ScHf3Zn8 (space group P3m1, No. 156); WC; density of states within about 0.4 eV of the Fermi level: 0.875 states/eV per atom
Cu4Sb4Se3STe4 (space group Pm, No. 6); rev-vdW-DF2 (remark: doubtful: the gap is so narrow that the bands may be inverted); mean electron effective mass: 0.08 electron masses
Zr3NbTe8 (space group R-3m, No. 166); rVV10; formation energy: -0.69 eV per atom
Mg6IrPd2 (space group P-3m1), (0001) surface, 8.5 Å film; r2SCAN; mean distance to the nearest neighbour: 2.670 Å; distance between the film's outermost nuclei: 7.284 Å; shortest distance between two atoms: 2.523 Å